{"compound": "chalcopyrite MgSiAs2", "space_group": "#122", "system": "(1 0 2) surface", "method": "r²SCAN", "surface energy γ [J/m^2]": 0.75}